Computed values

1. an O vacancy in amorphous SnO2, mean over 15 sites with 3 Sn around the O site, Fermi level at the conduction band minimum, against ½O2: hybrid DFT (HSE06) (remark: a learned potential made the glass; not checked against measurements) E_form, charge state +2 1.70 eV
2. quartz-type germanium oxide, copper atom occupying a germanium lattice site (Cu_Ge): DD-RSH-CAM distance between Cu and its nearest neighbor O in the -2 charge state 1.91 Å, magnitude of the Cu displacement from its lattice site for defect charge -2 0.11 Å
3. amorphous gallium zinc oxide with an atomic Ga:Zn ratio of 5:1, O atom (bonded to 4 Ga; to 3 Ga without the defect; 3.62 Å from the defect) at an O vacancy with two H 2.7 and 4.2 Å away (charge +2; as one H on metal and a hydroxyl; the missing O was bonded to 3 Ga; the metals nearest to the vacant site are Ga at 2.0 Å, Ga at 2.1 Å, Ga at 2.4 Å, Ga at 2.8 Å and Ga at 3.4 Å): DFT (r2SCAN) (remark: such values missed their lab check; a learned potential made the glass) ¹⁷O quadrupole coupling C_Q (eQV_zz/h) 2.30 MHz, EFG asymmetry parameter η 0.67
4. a-InGaZnO (In:Ga:Zn = 1:3:2), O atom (neighbours Ga at 1.86 Å (which has 4 O), Ga at 1.90 Å (4 O), Zn at 2.08 Å (5 O); 2.82 Å from the defect) at an O vacancy holding one H (charge +1; as H on metal; the missing O was bonded to 2 Ga and 1 Zn; nearest metals Ga at 1.8 Å, Zn at 2.0 Å, Ga at 2.8 Å, Zn at 3.3 Å and Ga at 3.5 Å): r2SCAN ΔSCF (remark: not checked against measurements; a learned potential made the glass; includes a lasting rearrangement of the glass; without the cell's charged background, about 0.2 eV higher per unit of positive charge) O 1s BE shift vs. mean O BE of the defect-free film 0.05 eV
5. wurtzite zinc(II) oxide in P6₃mc, pair made of a nitrogen atom occupying an oxygen lattice site and a gallium atom occupying a zinc lattice site (N_O–Ga_Zn), charge +1, spin 1/2, about Cs symmetry, nucleus: O with 4 Zn at 1.97 to 1.99 Å, 3.13 Å from the atom with the most spin, mean of 2 alike: hybrid DFT (HSE06) ¹⁷O hyperfine coupling (Axx + Ayy + Azz)/3 -8.99 MHz, anisotropic part b of the ¹⁷O hyperfine interaction (A∥ = a_iso + 2b) -6.55 MHz, e²qQ/h for ¹⁷O -0.50 MHz, EFG asymmetry parameter η 0.47, Voronoi spin population of the atom 0.036 electrons, s-projected spin magnetization within the atom's PAW sphere 0.002 electrons
6. diamond cubic Si in Fd-3m, Ga on Si's site next to S on Si's site, net spin 0 μB at charge +1 and 1 μB at charge 0: hybrid DFT (HSE06) (remark: such energies were too low in their lab check) vertical emission energy for radiative electron capture at charge state +1 0.13 eV, vertical photoionisation energy for electron release from charge state 0 0.21 eV, vertical emission energy for radiative capture of a hole by the defect in charge state 0 0.93 eV, E_opt (vertical), hole photoionization to the valence band from charge +1 1.01 eV
7. product complex of the gas-phase ligand exchange MoO2(acac)2 + SiH2Cl2 → MoO2(acac)Cl + SiH2ClOC(CH3)(CHC(CH3)(O)), singlet; acac: acetylacetonate: PBE0-D3(BJ)//ωB97X-D3(BJ) (remark: not checked against measurements) ΔH_298 with respect to the isolated reactants -34.9 kJ mol⁻¹
8. amorphous indium zinc oxide with an atomic In:Zn ratio of 1:5, Zn atom (with a share of the trapped electrons; neighbours O at 1.93 and 1.96 Å; nearest metal Zn at 2.51 Å; 1.59 Å from the defect) at an O vacancy with one H 2.7 Å away (charge -1; as H on metal; the missing O was bonded to 4 Zn; the metals nearest to the vacant site are Zn at 1.6 Å, Zn at 1.7 Å, Zn at 1.7 Å, Zn at 2.8 Å and Zn at 3.1 Å): LAK on r2SCAN geometries (remark: such values missed their lab check; a learned potential made the glass; metals trap two of the electrons, and in HSE06 such forms are almost never as stable as charge +1) C_Q(⁶⁷Zn) 45.5 MHz, EFG asymmetry parameter η 0.15